Computed values

At the rev-vdW-DF2 level, the band of the Si-O stretch of OH bonded to Si (mixed with the motion of the slab's own bonds; the lower in wavenumber of 2 such; one mode per cell) at the reacting site after the step O-H* + SiPh(OMe)3 → O-SiPh(OMe)2* + MeOH on α-cristobalite SiO2(101) slab bearing 4.9 single silanols (≡Si-OH) per square nanometer of surface (computational cell 1.6 nm² in area) (remark: the product may have lower forms) shows a mean bond length ⟨r⟩ of the stretching bonds of 1.631 angstrom.